When Al2GeSe (#122) (at a temperature of 600 K) is calculated with r2SCAN, the lattice thermal conductivity along the a axis is 10 W m⁻¹ K⁻¹, the phonon thermal conductivity along b is 10 W m⁻¹ K⁻¹ and the lattice thermal conductivity along the c axis is 9.9 W m⁻¹ K⁻¹. We ran r2SCAN on Ge2B2O5 (#1) (at a temperature of 300 K) and found that its median speed of the phonons responsible for heat conduction along the easiest heat-flow direction is 2.7 km s⁻¹ and its median phonon lifetime (heat-carrying modes, κ_max direction) is 12 ps. We ran r²SCAN+U on MnCoO3 (#148) (at a temperature of 600 K) and found that its median free path of the heat carriers is 26 nm, its median group velocity of heat-carrying phonons is 3.9 km s⁻¹ and its median relaxation time of heat-carrying phonons is 5.9 ps. We ran r²SCAN+SOC on electrons in CdZnSn2Sb4 (I-4) (remark: The undoped crystal's own electrons and holes change the coefficient by 10 μV/K or more up to 10¹⁸ per cm³ at 300 K, up to 10¹⁹ at 600 K and up to 10¹⁹ at 900 K, and the second set's often at heavier doping and lower temperature too. Those values hang on the gap, and on giving electrons and holes the same relaxation time. r2SCAN usually makes a gap too narrow) and found that its Seebeck coefficient α for a doping density of 1e+18/cm³ at 600 K is -110 uV/K, its Seebeck coefficient α for a doping density of 1e+19/cm³ at 600 K is -176 uV/K and its Seebeck coefficient α for a doping density of 1e+20/cm³ at 600 K is -123 uV/K. When TcBe22 (Fd-3m) is calculated with r2SCAN (remark: without LO-TO splitting), the highest optical phonon frequency at Γ is 919 cm⁻¹. When IrSiS (#14) is calculated with HSE06+SOC, the undoped electrical conductivity over relaxation time at 900 K is 0.00026 ×10¹⁸ per Ω m s. When CuYSrTe2S (#63) is calculated with r²SCAN+SOC (remark: The undoped crystal's own electrons and holes change the coefficient by 10 μV/K or more up to 10¹⁸ per cm³ at 900 K, and the second set's often at heavier doping and lower temperature too. Those values hang on the gap, and on giving electrons and holes the same relaxation time. r2SCAN usually makes a gap too narrow. HSE06 gives these bands a gap of 1.04 eV), the undoped electrical conductivity over relaxation time at 600 K is 0.0038 ×10¹⁸ per Ω m s and the undoped electrical conductivity over relaxation time at 900 K is 0.071 ×10¹⁸ per Ω m s. When orthorhombic GaLiS2 is calculated with r2SCAN, the highest thickness-shear piezoelectric coupling K² is 1.7 %, the largest effective e31 of a substrate-clamped film is 0.24 C/m2 and the maximum energy harvesting figure of merit is 0.89 GPa. We ran r2SCAN on Sm2O2S (#164) (at a temperature of 300 K) and found that its median free path of the heat carriers is 70 nm, its median group velocity of heat-carrying phonons is 2.7 km s⁻¹ and its median relaxation time of heat-carrying phonons is 24 ps. When ZnMgSe2 (#26) (at a temperature of 300 K) is calculated with r²SCAN+rVV10, the median free path of the heat carriers is 100 nm, the median group velocity of heat-carrying phonons is 2.0 km s⁻¹ and the median relaxation time of heat-carrying phonons is 48 ps. We ran r2SCAN on SnMnAg2S4 (#121) (at a temperature of 300 K) and found that its cubic anharmonicity of the forces at classical thermal amplitudes as a percentage of the harmonic term is 23, its percentage contribution of four-phonon processes to the scattering of heat-carrying phonons is 35 and its percentage contribution of tunneling to thermal conductivity is 13. When BaMn2(PO4)2 (R-3) (at 300 K) is calculated with r²SCAN+U, the κ_lat is 2.3 W m⁻¹ K⁻¹, the isotopically pure κph is 2.3 W m⁻¹ K⁻¹, the lattice thermal conductivity at a crystallite size of 100 nm is 1.9 W m⁻¹ K⁻¹, the phonon thermal diffusivity Dph is 1.0 mm²/s, the ρc_v is 2.29 MJ/(m³ K) and the heat-capacity-weighted anharmonic linewidth (% of frequency) is 2.7.